Computed values

transition-state theory on optB88-vdW//r²SCAN+rVV10 run on bare W(110), tetrakis(dimethylamido)zirconium adsorbed on a full inhibitor layer of butanethiol (bound by BuSH → C4H9S* + ½ H2; 6.1 per nm²), less one molecule per cell,, 1.48 nm² cell (remark: not checked against measurements; the reference layer relaxed to a lower form; with estimated vibrations) finished: common logarithm of k_des in s⁻¹ for the molecularly adsorbed species leaving intact at 150 °C = 9.6, common logarithm of k_des in s⁻¹ for the molecularly adsorbed species leaving intact at 250 °C = 11.4, common logarithm of k_des in s⁻¹ for the molecularly adsorbed species leaving intact at 350 °C = 12.6
transition-state theory on HSE06-D3(BJ)//r²SCAN+rVV10 run on a-SiO2 with a surface OH coverage of 4.1 per nm², (cyclopentadienyl)tris(dimethylamido)hafnium adsorbed on a full inhibitor layer of octylphosphonic acid (bound by OctPO3H2 + OH* → PC8H18O3* + H2O; 4.1 per nm²), A = 1.45 nm² per cell (remark: not checked against measurements; one patch of a glass that a learned potential made; the slab has a lower form; with estimated vibrations) finished: common logarithm of k_des in s⁻¹ for the molecularly adsorbed species leaving intact at 150 °C = 12.3
transition-state theory on optB88-vdW//r²SCAN+rVV10 run on clean TiN(100) surface, W(CO)6 adsorbed on a full inhibitor layer of aniline (bound by aniline → C6H6N* + ½ H2; 4.5 per nm²), A = 1.78 nm² per cell (remark: not checked against measurements; its electronic state is in doubt; with estimated vibrations) finished: common logarithm of k_des in s⁻¹ for the molecularly adsorbed species leaving intact at 150 °C = 12.8
transition-state theory on rev-vdW-DF2//r²SCAN+rVV10 run on amorphous Si3N4 with 4.3 NH2 and 4.3 NH per nm², carrying the product of RuCpEt(CO)2 → RuC9H10O2* (with new covalent bonds), H2 adsorbed, A = 1.16 nm² per cell (remark: not checked against measurements; one patch of a glass that a learned potential made; the reference surface relaxed to a lower form; the slab has a lower form) finished: common logarithm of k_des in s⁻¹ for the molecularly adsorbed species leaving intact at 350 °C = 13.1, common logarithm of k_des in s⁻¹ for the molecularly adsorbed species leaving intact at 450 °C = 13.0
transition-state theory on optB88-vdW//r²SCAN+rVV10 run on bare Ru(0001), tricarbonyl(trimethylenemethane)ruthenium adsorbed on a full inhibitor layer of butylsilane (bound by SiH3(nBu) → SiC4H10* + H2; 6.3 per nm²), less one molecule per cell,, 1.57 nm² cell (remark: not checked against measurements; the reference layer relaxed to a lower form; with estimated vibrations) finished: common logarithm of k_des in s⁻¹ for the molecularly adsorbed species leaving intact at 150 °C = 12.0
transition-state theory on r²SCAN+rVV10 run on pristine Cu(111), (tert-butylimido)tris(dimethylamido)tantalum adsorbed on a full inhibitor layer of aniline (bound by aniline → C6H6N* + ½ H2; 5.4 per nm²), less one molecule per cell,, A = 1.48 nm² per cell (remark: not checked against measurements; with estimated vibrations) finished: common logarithm of k_des in s⁻¹ for the molecularly adsorbed species leaving intact at 150 °C = 12.7
transition-state theory on optB88-vdW//r²SCAN+rVV10 run on a-HfO2 with a surface OH coverage of 6.7 per nm², tetrakis(dimethylamido)hafnium adsorbed on a full inhibitor layer of isopropanol (bound by iPrOH + OH* → C3H7O* + H2O; 5.0 per nm²), A = 1.19 nm² per cell (remark: not checked against measurements; one patch of a glass that a learned potential made; with estimated vibrations) finished: common logarithm of k_des in s⁻¹ for the molecularly adsorbed species leaving intact at 150 °C = 8.6, common logarithm of k_des in s⁻¹ for the molecularly adsorbed species leaving intact at 250 °C = 10.6, common logarithm of k_des in s⁻¹ for the molecularly adsorbed species leaving intact at 350 °C = 11.9